Simulation summary

1. a 5-atom Al cluster on α-cristobalite SiO2(101) with 4.9 single silanols per nm², lowest form found, unreacted with the surface: rev-vdW-DF2 (remark: the same calculation in r2SCAN+rVV10 missed its lab check; may include a change of the surface itself; rests on an intact structure that is metastable against reacting with the surface) energy to remove one atom from the cluster as an isolated adatom 1.85 eV
2. a single Ag adatom on Ru(0001), with a full layer of H in fcc hollows: RPBE (remark: the same calculation in r2SCAN+rVV10 missed its lab check on barriers) Ea for hopping along the fast-diffusion direction 0.189 eV
3. aluminium nitride, Ta_Al center, charge q = 0, 2S = 2, n_def = 1×10²⁰ cm⁻³, direction-averaged: HSE06 (partly with r2SCAN force constants) + T-matrix and Boltzmann transport (remark: the same calculation in r2SCAN missed its lab check; leaves out scattering by the defect's spin or reorientation) kL (T = 200 K) 130 W/(m K), kL (T = 400 K) 87.5 W/(m K), kL (T = 600 K) 65.9 W/(m K)
4. BaAg [Pnma, #62], r2SCAN-relaxed structure, b < c < a: HSE06 + Boltzmann transport with a constant mean free path (remark: not checked against measurements) orbital magnetoresistance with the field perpendicular to the current (three-axis average, field × mean free path = 100 T nm) 2.5 %, orbital magnetoresistance with the field perpendicular to the current (three-axis average, field × mean free path = 1000 T nm) 80 %, ordinary (orbital) longitudinal magnetoresistance averaged over three axes at a field–mean-free-path product of 100 T nm 1.5 %, ordinary (orbital) longitudinal magnetoresistance averaged over three axes at a field–mean-free-path product of 1000 T nm 31 %
5. wurtzite AlN with Be on 25% of the cation sites and Sn on 25% of the cation sites, stress-free, one quasi-random Al24Be12Sn12N48 cell: r2SCAN+rVV10 Q_Bader(Al), mean 2.49 e, Q_Bader(Be), mean 1.73 e, Q_Bader(Sn), mean 2.03 e, Q_Bader(N), mean -2.19 e
6. amorphous Si3N4 with 4.3 NH2 and 4.3 NH per nm², reaction N-H* + Ru(dmpd)2 → N-Ru(dmpd)* + Hdmpd (Ru(dmpd)2 = bis(2,4-dimethylpentadienyl)ruthenium), 1.16 nm² cell, gas at 10 Pa: transition-state theory on optB88-vdW//r2SCAN+rVV10 (remark: r2SCAN+rVV10 missed its lab check on sticking probabilities; its edge-sharing tetrahedra may be unusually reactive; one patch of a glass that a learned potential made; the slab has a lower form) log10 of net reaction events per site per second at 150 °C, disregarding competing reactions -6.3, log10 of net reaction events per site per second at 250 °C, disregarding competing reactions -3.9, log10 of net reaction events per site per second at 350 °C, disregarding competing reactions -2.7, log10 of net reaction events per site per second at 450 °C, disregarding competing reactions -2.4
7. clean RuAl(110) slab, surface Al atom (bonded to 6 Ru and 4 Al, and to Ta of the adsorbate; 0.1 Å below the adsorbate-free surface's top heavy atom; one of 2 alike) beside intact adsorbed Ta(NMe2)5, surface coverage 1.00 nm⁻²: r2SCAN on r2SCAN+rVV10 geometries (remark: at best metastable, as a reacted form is lower) ground-state partial charge on Al from Bader analysis 1.76 e, q_Bader(Al) with the core hole (hole charge included) 0.31 e
8. dissociation of GaCl3(CO) into GaCl2(CO) and Cl in the gas phase: B2GP-PLYP-D3(BJ)//ωB97X-D3(BJ) (remark: not checked against measurements) D_0 4.26 eV
9. hydroxylated m-ZrO2(-111) with 4.5 bridging OH/nm², MoCl5 adsorbed on a full inhibitor layer of acetic acid (bound by AcOH + OH* → C2H3O2* + H2O; 4.5 per nm²), less one molecule per cell,, 1.33 nm² surface unit cell: transition-state theory on HSE06-D3(BJ)//r2SCAN+rVV10 (remark: not checked against measurements; with estimated vibrations) Arrhenius parameter Ea of molecular desorption at 400 °C 1.08 eV, log10 of the first-order rate constant for molecular desorption in s⁻¹ at 250 °C 7.4, log10 of the first-order rate constant for molecular desorption in s⁻¹ at 400 °C 9.7, log10 of the first-order rate constant for molecular desorption in s⁻¹ at 550 °C 11.2
10. the Σ17 (530)[001] symmetric tilt grain boundary in diamond-cubic C: DFT-r2SCAN (remark: not checked against measurements) work of separation relative to the crystal's relaxed free surfaces 7.88 J m-2, work of separation of the perfect crystal along the grain boundary planes 11.75 J m-2
11. oxygen interstitial (O_i) in a-In-Ga-Zn-O with In:Ga:Zn = 1:1:4, at a site where it rests at charge 0 as a peroxide ion, with O bonded to Zn at 2.09 Å, Zn at 2.48 Å, In at 2.58 Å, and O bonded to Zn at 2.07 Å, In at 2.20 Å, In at 2.23 Å: DFT-r2SCAN (remark: a learned potential made the glass; not checked against measurements, and a related check on crystals missed; the RPA puts such levels lower in energy; one site in one model) (0/2-) level's depth below the conduction band minimum 0.74 eV
12. iridium [Fm-3m, #225], N-N pair (interstitial N), supercell of 108 sites, d(N–N) = 3.26 Å, no host neighbors in common, CN(N–Ir) = 4 each: PBEsol on rescaled r2SCAN geometries (remark: not checked against measurements; the interaction reaches far, so further shells and periodic images may matter) binding energy (positive for attraction) 0.301 eV
13. CoSi2 [Fm-3m], Ir on Co's site: RPBE (remark: not checked against measurements) formation energy relative to the most stable Ir site in the extreme Co-rich limit, where a native defect has zero formation energy 0.00 eV, formation energy relative to the most stable Ir site in the extreme Si-rich limit, where a native defect has zero formation energy 0.00 eV, E_f − E_f,min for Ir sites at mid-range chemical potentials 0.00 eV
14. monoclinic (P21/c) HfO2 with Zr on 50% of the cation sites, with the dopants filling adjacent cation planes in turn, normal to the polar phase's b axis, stress-free, Hf16Zr16O64 cell: DFT-HSE06 computed band gap Eg (counting any defect levels) 5.47 eV
15. gas-phase dissociation GaH3(NHMe2) → GaH2(NHMe2) + H: B2GP-PLYP-D3(BJ)//ωB97X-D3(BJ) (remark: not checked against measurements) D_0 3.50 eV
16. gas-phase silyl group transfer between Al(CH3)2Cl and Si2H6 producing Al(SiH3)(CH3)2 and SiH3Cl: ωB97X-D3(BJ) new Al–Si bond length in the first product 2.45 Å, Mayer bond order of the new Al-Si bond in the first product 0.90, first product's Hirshfeld charge on aluminum 0.51 e, length of the newly formed Si–Cl bond in the second product 2.05 Å, Si-Cl Mayer BO (bond formed, product 2) 1.13, Hirshfeld atomic charge of Si in the second reaction product 0.34 e
17. In-Ga-Zn oxide (amorphous, 1:3:2 metal atomic ratio), metal with a share of the trapped electrons at an O vacancy (charge 0): LAK ΔSCF on r2SCAN geometries (remark: not checked against measurements; a learned potential made the glass) In 3d binding energy minus its mean over In atoms in the defect-free film, highest of 7 sites where the atom in question is In 0.10 eV, 1σ spread of the In 3d core-level binding-energy shift over 7 sites where that atom is In 0.24 eV, Zn 2p BE shift vs. the defect-free film's Zn mean (average of 4 Zn sites) -0.14 eV, min. ΔBE(Zn 2p) (4 Zn sites, vs. mean Zn BE of the defect-free film) -0.21 eV, Zn 2p binding energy minus its mean over Zn atoms in the defect-free film, highest of 4 sites where the atom in question is Zn -0.02 eV, 1σ spread of the Zn 2p core-level binding-energy shift over 4 sites where that atom is Zn 0.08 eV
18. MgO [Fm-3m], recoiling O atom, bonded to 6 Mg, 184-atom cell at 0 K, kicked about 3° off [211], 33° from pointing at a bonded neighbour, on a line that passes 1.1 Å from the Mg atom 1.8 Å ahead: r2SCAN molecular dynamics (remark: this method missed its lab check in oxides; the pseudopotentials are a few % off in the closest collision; from the kinematics of one head-on collision with a free atom) minimum xenon ion kinetic energy to reach the recoil threshold for any stable defect 183 eV, electron beam energy threshold for any lasting displacement damage 377 keV
19. InGaZnO4 (amorphous, low density, 4.75 g/cm³), O atom (bonded to 2 In and 1 Ga; 2.68 Å from the defect) at interstitial H (charge -1; as H on metal; nearest metals Zn at 1.7 Å, In at 1.8 Å, Zn at 2.9 Å, In at 3.2 Å and Ga at 3.3 Å): LAK on r2SCAN geometries (remark: such values missed their lab check; a learned potential made the glass; usually not the lowest form at this charge) ¹⁷O quadrupolar coupling constant C_Q 4.95 MHz
20. Cu at the Pd site of monolayer PdSe2 in the pentagonal phase (free-standing): DFT-HSE06 (remark: a hybrid suits the metal reservoir poorly; not checked against measurements) formation energy when neutral (from fcc Cu and fcc Pd) 1.19 eV
21. individual Mo ad-atom on Mo(110) whose topmost layer has one in four atoms replaced by Ru: r2SCAN+rVV10 (remark: the added element's arrangement is assumed) shortest distance to an Ru atom at the most stable adsorption site 2.34 Å, height above the topmost atom of the clean surface at the most stable adsorption site 1.57 Å, q_Bader at the most stable adsorption site 0.05 e, absolute value of the Hirshfeld-projected spin moment on the adatom, most stable site 0.00 Bohr magnetons
22. zinc-blende SiGe [F-43m, #216], H_i center, an ordered alloy, charge 0, spin 1/2, about C3v symmetry, nucleus: Ge with 4 Si at 2.40 to 2.42 Å, 4.0 Å from the atom with the most spin, mean of 3 alike: PBEsol on HSE06 geometries (remark: this charge is never the stable one; probably depends on the cell's size; sensitive to the k-mesh) spin density integrated over the atom's Voronoi cell 0.015 electrons
23. electron-induced ion-pair dissociation of gaseous HfCl(NH3) into NH3⁺ and HfCl⁻: ωB97M-V//ωB97X-D3(BJ) (remark: not checked against measurements) 0 K thermochemical limit for the reaction 10.85 eV
24. gas-phase reaction [In(NHtBu)3]2 → 2 In(NHtBu)3: ωB97M(2)//PBE0-D3(BJ) (remark: not checked against measurements) dissociation enthalpy at 298 K 209.3 kJ mol⁻¹